compound, case, theory, remark, segregation energy ΔE_seg from a bulk Cu substitutional site (negative if bound) [eV]
Co at the Σ7 (321)[-111] symmetric tilt grain boundary in fcc Cu, "substituting for Cu 3.5 Å from the boundary plane, one solute atom per 0.96 nm²", DFT-r2SCAN, this method missed its lab check, 0.00